Computed values

bare α-quartz SiO2(0001), closed by siloxane bridges, surface O atom (bonded to 2 Si; 0.1 Å below the surface's top heavy atom; one of 21 alike) by r2SCAN on r2SCAN+rVV10 geometries -> ground-state partial charge on O from Bader analysis -1.60 e, net Bader charge of the core-ionized oxygen atom, core-hole charge included -0.88 e, range of initial-state O 1s core-level shifts among like atoms (max − min) 0.14 eV
TiN(100) (clean surface), O atom (bonded to C, and to Ti of the surface) of intact adsorbed butanal, coverage 0.86 per nm² by r2SCAN on r2SCAN+rVV10 geometries -> ground-state partial charge on O from Bader analysis -1.10 e, net Bader charge of the core-ionized oxygen atom, core-hole charge included -0.71 e, number of electrons gained by the adsorbate on core-hole formation from Bader analysis, which overestimates the charge transfer 0.62
hydroxylated monoclinic HfO2(-111), with 2.3 terminal OH and 2.3 bridging OH per nm², O atom (in C2H6HfO2; bonded to C and Hf) of the adsorbed product of the step O-H* + O-Hf(OMe)3* → (O)2Hf(OMe)2* + MeOH (earlier: Hf(OMe)4 monomer binds at O-H and loses OMe as MeOH), coverage 0.76 per nm² by r2SCAN on r2SCAN+rVV10 geometries (remark: the product may have lower forms) -> ground-state partial charge on O from Bader analysis -1.24 e, net Bader charge of the core-ionized oxygen atom, core-hole charge included -0.70 e, number of electrons gained by the adsorbate on core-hole formation from Bader analysis, which overestimates the charge transfer 0.25
hydroxylated wurtzite ZnO(0001), with 5.6 bridging OH per nm², O atom (in ClMoO2; bonded to Mo, and to Zn of the surface) of the adsorbed product of the step O-H* + MoO2Cl2 → O-MoO2Cl* + HCl, coverage 0.92 per nm² by r2SCAN on r2SCAN+rVV10 geometries (remark: the slab has an unscreened polarization field; the product may have lower forms) -> ground-state partial charge on O from Bader analysis -1.01 e
surface-hydroxylated (0001) α-Al2O3 (areal density of bridging OH = 15.3 nm⁻²), surface O atom (bonded to H and Al, and to Al of the adsorbate; donating 2 H bonds to O; 0.2 Å above the adsorbate-free surface's top heavy atom) beside the adsorbed product of the step O-H* + AlEt3 → O-AlEt2* + C2H6, coverage 0.73 per nm² by r2SCAN on r2SCAN+rVV10 geometries (remark: the product may have lower forms) -> ground-state partial charge on O from Bader analysis -1.56 e, net Bader charge of the core-ionized oxygen atom, core-hole charge included -0.95 e
amorphous InGaZnO4 with 6.9 OH groups/nm², surface O atom (bonded to Ga, and to Hf of the adsorbate; 0.3 Å below the adsorbate-free surface's top heavy atom) beside the adsorbed product of the step O-H* + Hf(NMe2)4 → O-Hf(NMe2)3* + HNMe2, coverage 0.86 per nm² by r2SCAN on r2SCAN+rVV10 geometries (remark: one small patch, and a learned potential made the glass; the surface is metastable, as it has a lower form; the product may have lower forms) -> ground-state partial charge on O from Bader analysis -1.24 e, net Bader charge of the core-ionized oxygen atom, core-hole charge included -0.73 e
hydroxyl-covered monoclinic ZrO2(-111) with a bridging OH density of 4.5 × 10¹⁴ cm⁻², surface O atom (bonded to H and 3 Zr; 1.0 Å below the adsorbate-free surface's top heavy atom) beside reacted NF3 (split into NO (with O from the slab, with no bond to the surface) and 3 × F (on Zr)), coverage 0.75 per nm² by r2SCAN on r2SCAN+rVV10 geometries (remark: other products may be lower) -> ground-state partial charge on O from Bader analysis -1.37 e, net Bader charge of the core-ionized oxygen atom, core-hole charge included -0.88 e
additional O atom in a-Ta50Si20N30, in one cell, at the most stable site, with nearby atoms Ta 2.04, Ta 2.13, Ta 2.22, Ta 2.43 Å away by DFT-r2SCAN (remark: a learned potential made the glass) -> QTAIM charge on O -1.28 e, partial atomic volume Ω_O (rough estimate) 4.8 Å3, max. displacement u_max of the host atoms (reached by N) 1.45 Å